Calculated properties

Crystal  Space group  Functional  Remark  Lowest optical phonon at the zone centre (negative if imaginary) [cm⁻¹]
Al3Cu4  C2/m, #12  PET-OMAD-S (machine-learned potential)  -  99.67
TiHfSi4  P2/c, #13  GGA-PBE  -  125.3
Cr2WSi6  C222, #21  GGA-PBEsol  -  171.9
ZnMg4O5  Immm, #71  GGA-PBE  -  130.5
Ga5N2P2As  R3m  PET-OMAD-S (machine-learned potential)  -  47.90
ZnGeBr6  R3, #146  PET-MAD-S 1.6+D3(BJ) (machine-learned potential)  -  63.43
Sn8ZnNi  C222, #21  PET-OMat-S (machine-learned potential)  -  38.78
AgCuClBr  P3m1  PET-MAD-S 1.6+D3(BJ) (machine-learned potential)  -  15.63
TaNbP2  Pmm2  SevenNet-0 (machine-learned potential)  -  63.40
Al4Ag3  R3m, #160  EAM (force field)  doubtful: it relaxed to a cell whose proportions differ from the given one's by over 8%  34.04
SnSi2Ge3  Imm2  PET-OMat-S (machine-learned potential)  -  65.72
Nb3CN2  Immm, #71  PET-OMat-S (machine-learned potential)  -  128.0
YNbN2S  P-6m2  GGA-PBEsol  -  74.32
Mo2WC3  P-6m2, #187  PET-OMat-S (machine-learned potential)  -  153.9
TaGa2Al  I-4m2  GGA-PBEsol  -  102.2
Ga2TiHfAs2  C2, #5  MACE-MPA-0 (machine-learned potential)  -  53.77
Mo2AsP  Pmc21  GGA-PBE  -  135.3
In5P2As3  R3m, #160  MACE-MPA-0+D3(BJ) (machine-learned potential)  -  31.09
Al2B2As3Sb  Cm, #8  SevenNet-l3i5 (machine-learned potential)  -  66.78
Hf5NbN6  C2/m  SevenNet-0 (machine-learned potential)  -  -73.58
TaNb  Cmme  SevenNet-0 (machine-learned potential)  -  44.86
Ni2CoFe  Pmmm, #47  EAM (force field)  -  105.3
ZnSiO3  C2/m, #12  GGA-PBEsol  -  108.2
Al4PAsSb2  Cm, #8  MACE-MPA-0 (machine-learned potential)  -  65.47
Al6Co  Immm, #71  PET-OMat-S (machine-learned potential)  -  83.52
ZnMgSe2  R3m, #160  PET-OMAD-S (machine-learned potential)  -  49.36
Sb2STe2  R3m, #160  PBE+D3(BJ)  -  51.95
WHfN2  P-6m2, #187  GGA-PBEsol  -  131.2
AlGa4Sb5  R3m, #160  GGA-PBE  -  31.18
In5As2Sb3  I-4m2, #119  GGA-PBE  -  36.83
MoTiC  P3m1, #156  GGA-PBEsol  -  178.6
MoTa2CN2  Amm2, #38  GGA-PBEsol  -  181.1